- Mg₂HfSn₂Se₈ (P4₃, #78): r2SCAN+rVV10 ΔEf -0.90 eV per atom
- Ta₆RhS₂ (I4/mmm, #139): rev-vdW-DF2 ΔEf -0.50 eV per atom
- Ta3Ir4Al2Sb3 (P4/mmm): r2SCAN+rVV10 ΔEf -0.20 eV per atom
- LiAlSnSiN₄ (I4̄, #82): r2SCAN meta-GGA ΔEf -0.93 eV per atom